Computed values

formula, space group, functional, result
Sc2O2Se(10-10) surface, P6_3/mmc, DFT-r2SCAN, IP 5.35 eV
ZrTe5, Cmcm, optB86b-vdW, heat of formation -0.49 eV/atom